Computed values

compound & symmetry & method & remark & alloy formation enthalpy from the Cmcm parent compounds ZrIBr$_{2}$ and ZrClBr$_{2}$ [meV per atom] \\
\hline
Zr$_{2}$IClBr$_{4}$ & Amm2 & SevenNet-0 (machine-learned potential) & doubtful: it includes the strain energy of another functional's geometry & 3.035 \\